According to PET-OMAD-S (machine-learned potential), AgTl5 in P4/mmm has a VRH shear modulus G of 6.90 GPa, a Hill-averaged Young's modulus of 19.53 GPa, a C$_{11}$ of 49.31 GPa, a C$_{12}$ of 30.88 GPa, a C$_{13}$ of 35.92 GPa and a C$_{33}$ of 42.52 GPa.
At the BEEF-vdW level, Rb2NaCoH6 in P-3m1 shows a VRH shear modulus G of 8.46 GPa, a Hill-averaged Young's modulus of 21.03 GPa, a C$_{11}$ of 29.94 GPa, a C$_{12}$ of 8.98 GPa and a C$_{13}$ of -0.72 GPa.
At the r²SCAN level, CeNiSi in P63/mmc shows a VRH shear modulus G of 39.50 GPa, a Hill-averaged Young's modulus of 105.8 GPa, a C$_{11}$ of 182.4 GPa, a C$_{12}$ of 106.2 GPa, a C$_{13}$ of 79.20 GPa and a C$_{33}$ of 123.8 GPa.
At the PET-MAD-S 1.6 (machine-learned potential) level, Ca1 I6 Rb1 Sb1 in P312 shows a VRH shear modulus G of 2.73 GPa, a Hill-averaged Young's modulus of 7.29 GPa, a C$_{11}$ of 17.81 GPa, a C$_{12}$ of 9.79 GPa, a C$_{13}$ of 6.86 GPa and a C$_{33}$ of 5.46 GPa.
According to PET-OMat-S (machine-learned potential), Gd1 O4 Sb1 in P2/c has a VRH shear modulus G of 64.03 GPa, a Hill-averaged Young's modulus of 161.3 GPa, a Voigt-Reuss-Hill Poisson ratio ν$_{VRH}$ of 0.259, a polycrystalline longitudinal sound velocity of 5.266 km s⁻¹, an isotropic aggregate V$_S$ of 3.002 km s⁻¹ and a θ$_D$ from elastic constants of 418.6 K.
At the MACE-MPA-0 (machine-learned potential) level, lithium trichlorostannate in P1 shows a VRH shear modulus G of 4.74 GPa, a Hill-averaged Young's modulus of 12.25 GPa, a Voigt-Reuss-Hill Poisson ratio ν$_{VRH}$ of 0.293, a polycrystalline longitudinal sound velocity of 2.512 km s⁻¹, an isotropic aggregate V$_S$ of 1.359 km s⁻¹ and a θ$_D$ from elastic constants of 145.3 K.
According to SevenNet-l3i5 (machine-learned potential), Ag3 La2 O6 Y1 in C2/m has a VRH shear modulus G of 24.99 GPa, a Hill-averaged Young's modulus of 69.09 GPa, a Voigt-Reuss-Hill Poisson ratio ν$_{VRH}$ of 0.382, a polycrystalline longitudinal sound velocity of 4.768 km s⁻¹, an isotropic aggregate V$_S$ of 2.083 km s⁻¹ and a θ$_D$ from elastic constants of 262.9 K.
According to MACE-MPA-0 (machine-learned potential), Al3 B1 In1 P5 in Cm has a VRH shear modulus G of 39.13 GPa, a Hill-averaged Young's modulus of 102.1 GPa, a Voigt-Reuss-Hill Poisson ratio ν$_{VRH}$ of 0.304, a Vickers hardness predicted by an empirical model of 5.908 GPa, a polycrystalline longitudinal sound velocity of 6.777 km s⁻¹ and an isotropic aggregate V$_S$ of 3.593 km s⁻¹.
At the MACE-MPA-0 (machine-learned potential) level, Hf2 S1 Se1 in P$\bar{3}$m1 shows a VRH shear modulus G of 80.99 GPa, a Hill-averaged Young's modulus of 205.2 GPa, a C$_{11}$ of 241.3 GPa, a C$_{12}$ of 90.23 GPa, a C$_{13}$ of 111.3 GPa and a C$_{33}$ of 213.6 GPa.
At the SevenNet-l3i5 (machine-learned potential) level, Mo1 Nb2 Ni1 Ti2 in P4mm shows a VRH shear modulus G of 23.90 GPa, a Hill-averaged Young's modulus of 68.24 GPa, a C$_{11}$ of 203.2 GPa, a C$_{12}$ of 144.1 GPa, a C$_{13}$ of 146.0 GPa and a C$_{33}$ of 161.3 GPa.
According to MACE-MPA-0 (machine-learned potential), ZrMnPd6 in P4/mmm (on the lattice of TaMnPd6) has a VRH shear modulus G of 77.81 GPa, a Hill-averaged Young's modulus of 204.3 GPa, a C$_{11}$ of 300.9 GPa, a C$_{12}$ of 92.38 GPa, a C$_{13}$ of 148.5 GPa and a C$_{33}$ of 254.3 GPa.
At the MACE-MPA-0+D3(BJ) (machine-learned potential) level, O9 Sc1 Ta3 in Pnma shows a VRH shear modulus G of 74.02 GPa, a Hill-averaged Young's modulus of 175.0 GPa, a Voigt-Reuss-Hill Poisson ratio ν$_{VRH}$ of 0.182, a polycrystalline longitudinal sound velocity of 4.789 km s⁻¹, an isotropic aggregate V$_S$ of 2.985 km s⁻¹ and a θ$_D$ from elastic constants of 437.0 K.
According to MACE-MPA-0 (machine-learned potential), B7NP6 in R3m has a VRH shear modulus G of 83.16 GPa, a Hill-averaged Young's modulus of 213.7 GPa, a C$_{11}$ of 289.9 GPa, a C$_{12}$ of 129.9 GPa, a C$_{13}$ of 71.65 GPa and a C$_{33}$ of 364.0 GPa.
According to SevenNet-0 (machine-learned potential), Mn2RhN in P-6m2 has a VRH shear modulus G of 56.25 GPa, a Hill-averaged Young's modulus of 159.1 GPa, a C$_{11}$ of 365.7 GPa, a C$_{12}$ of 262.4 GPa, a C$_{13}$ of 270.5 GPa and a C$_{33}$ of 472.9 GPa.
At the MACE-MPA-0 (machine-learned potential) level, Hf1 Nb2 Ni1 Si4 in Pm shows a VRH shear modulus G of 72.53 GPa, a Hill-averaged Young's modulus of 192.3 GPa, a Voigt-Reuss-Hill Poisson ratio ν$_{VRH}$ of 0.326, a polycrystalline longitudinal sound velocity of 6.148 km s⁻¹, an isotropic aggregate V$_S$ of 3.127 km s⁻¹ and a θ$_D$ from elastic constants of 423.2 K.
At the r²SCAN level, Cd1 O3 Sr2 in I4/mmm shows a VRH shear modulus G of 57.13 GPa, a Hill-averaged Young's modulus of 144.2 GPa, a C$_{11}$ of 168.9 GPa, a C$_{12}$ of 67.74 GPa and a C$_{13}$ of 59.68 GPa.
At the MACE-MPA-0 (machine-learned potential) level, Co1 In5 Pd4 in P4/mmm shows a VRH shear modulus G of 29.57 GPa, a Hill-averaged Young's modulus of 81.52 GPa, a C$_{11}$ of 129.6 GPa, a C$_{12}$ of 100.0 GPa, a C$_{13}$ of 104.3 GPa and a C$_{33}$ of 128.8 GPa.
According to MACE-MPA-0 (machine-learned potential), Cd2 Ge1 Se4 in P1 has a VRH shear modulus G of 10.39 GPa, a Hill-averaged Young's modulus of 26.88 GPa, a maximum phonon frequency at Γ (simulation cell) of 257.9 cm-1, an E − E(I$\bar{4}$2m ordering) of 64.74 meV atom⁻¹, a Voigt-Reuss-Hill Poisson ratio ν$_{VRH}$ of 0.293 and a polycrystalline longitudinal sound velocity of 2.675 km s⁻¹.
At the MACE-MPA-0 (machine-learned potential) level, Co2 Fe6 Ni1 Pd1 in P4mm shows a VRH shear modulus G of 73.65 GPa, a Hill-averaged Young's modulus of 195.3 GPa, a C$_{11}$ of 244.0 GPa, a C$_{12}$ of 142.6 GPa, a C$_{13}$ of 170.2 GPa and a C$_{33}$ of 230.5 GPa.
At the PBEsol level, Al4 As3 Ga1 N2 in I$\bar{4}$m2 shows a VRH shear modulus G of 51.00 GPa, a Hill-averaged Young's modulus of 131.3 GPa, a C$_{11}$ of 182.7 GPa, a C$_{12}$ of 61.21 GPa and a C$_{13}$ of 76.78 GPa.
At the MACE-MPA-0 (machine-learned potential) level, Mo1 S6 Se2 Sn3 in C2/m shows a VRH shear modulus G of 19.93 GPa, a Hill-averaged Young's modulus of 49.35 GPa, a Voigt-Reuss-Hill Poisson ratio ν$_{VRH}$ of 0.238, a polycrystalline longitudinal sound velocity of 3.562 km s⁻¹, an isotropic aggregate V$_S$ of 2.089 km s⁻¹ and a θ$_D$ from elastic constants of 238.0 K.
At the PET-MAD-S 1.6 (machine-learned potential) level, Cl6 Mg2 Pb1 in P$\bar{3}$1m shows a VRH shear modulus G of 16.55 GPa, a Hill-averaged Young's modulus of 43.45 GPa, a C$_{11}$ of 65.74 GPa, a C$_{12}$ of 30.56 GPa, a C$_{13}$ of 27.73 GPa and a C$_{33}$ of 48.59 GPa.
At the PBEsol level, Al2 Ge1 Mn1 O6 in R3 shows a VRH shear modulus G of 103.7 GPa, a Hill-averaged Young's modulus of 267.2 GPa, a C$_{11}$ of 389.5 GPa, a C$_{12}$ of 166.5 GPa, a C$_{13}$ of 113.7 GPa and a C$_{33}$ of 345.3 GPa.
According to r²SCAN, In3 N4 Y1 in Pm$\bar{3}$m has a VRH shear modulus G of 109.2 GPa, a Hill-averaged Young's modulus of 271.1 GPa, a C$_{11}$ of 294.2 GPa, a C$_{12}$ of 115.3 GPa, a C$_{44}$ of 124.7 GPa and a Voigt-Reuss-Hill Poisson ratio ν$_{VRH}$ of 0.242.